compound & symmetry & method & result \\
\hline
CaAg3In2 & P63/mmc & r2SCAN meta-GGA & interband imaginary permittivity ε″ at 0.5 eV 82; interband imaginary permittivity ε″ at 0.75 eV 32; interband imaginary permittivity ε″ at 1 eV 22; interband imaginary permittivity ε″ at 1.25 eV 28; interband imaginary permittivity ε″ at 1.5 eV 25; interband imaginary permittivity ε″ at 2 eV 22 \\
BaPd & Pnma & r2SCAN meta-GGA & interband imaginary permittivity ε″ at 0.5 eV 33; interband imaginary permittivity ε″ at 0.75 eV 33; interband imaginary permittivity ε″ at 1 eV 33; interband imaginary permittivity ε″ at 1.25 eV 21; interband imaginary permittivity ε″ at 1.5 eV 15; interband imaginary permittivity ε″ at 2 eV 11 \\
ordered LaSe$_{0.75}$S$_{0.25}$ & Cmmm & r2SCAN+rVV10 & interband imaginary permittivity ε″ at 3 eV 2.2; interband imaginary permittivity ε″ at 5 eV 6.8 \\
Mg4Cu & I4/m & r2SCAN meta-GGA & interband imaginary permittivity ε″ at 0.5 eV 91; interband imaginary permittivity ε″ at 0.75 eV 70; interband imaginary permittivity ε″ at 1 eV 60; interband imaginary permittivity ε″ at 1.25 eV 46; interband imaginary permittivity ε″ at 1.5 eV 38; interband imaginary permittivity ε″ at 2 eV 14 \\
La$_2$AuGa$_7$ & P4mm & r2SCAN meta-GGA & interband imaginary permittivity ε″ at 3 eV 17; interband imaginary permittivity ε″ at 5 eV 6.7 \\
Sr$_2$Ni$_3$PdSn$_4$ & P$\bar{4}$m2 & r2SCAN meta-GGA & interband imaginary permittivity ε″ at 0.5 eV 87; interband imaginary permittivity ε″ at 0.75 eV 52; interband imaginary permittivity ε″ at 1 eV 29; interband imaginary permittivity ε″ at 1.25 eV 20; interband imaginary permittivity ε″ at 1.5 eV 16; interband imaginary permittivity ε″ at 2 eV 9.5 \\
VAlAsO & P4/nmm & r2SCAN meta-GGA & interband imaginary permittivity ε″ at 0.5 eV 8.6; interband imaginary permittivity ε″ at 0.75 eV 7.6; interband imaginary permittivity ε″ at 1 eV 7.6; interband imaginary permittivity ε″ at 1.25 eV 7.5; interband imaginary permittivity ε″ at 1.5 eV 7.9; interband imaginary permittivity ε″ at 2 eV 15 \\
SrNiIrP$_2$ & I$\bar{4}$m2 & r2SCAN meta-GGA & interband imaginary permittivity ε″ at 3 eV 8.3; interband imaginary permittivity ε″ at 5 eV 5.9 \\
Zr$_2$SiP$_3$ & P$\bar{4}$m2 & r2SCAN meta-GGA & interband imaginary permittivity ε″ at 3 eV 18; interband imaginary permittivity ε″ at 5 eV 14 \\
Sr2Rh5B4 & Fmmm & r2SCAN meta-GGA & interband imaginary permittivity ε″ at 0.5 eV 35; interband imaginary permittivity ε″ at 0.75 eV 23; interband imaginary permittivity ε″ at 1 eV 20; interband imaginary permittivity ε″ at 1.25 eV 18; interband imaginary permittivity ε″ at 1.5 eV 24; interband imaginary permittivity ε″ at 2 eV 17 \\
Er$_2$CoGa$_8$ & P4/mmm & r2SCAN meta-GGA & interband imaginary permittivity ε″ at 3 eV 19; interband imaginary permittivity ε″ at 5 eV 6.8 \\
Ca$_2$Au$_3$Zn$_4$Ga & P$\bar{4}$m2 & r2SCAN meta-GGA & interband imaginary permittivity ε″ at 0.5 eV 81; interband imaginary permittivity ε″ at 0.75 eV 51; interband imaginary permittivity ε″ at 1 eV 40; interband imaginary permittivity ε″ at 1.25 eV 28; interband imaginary permittivity ε″ at 1.5 eV 27; interband imaginary permittivity ε″ at 2 eV 13 \\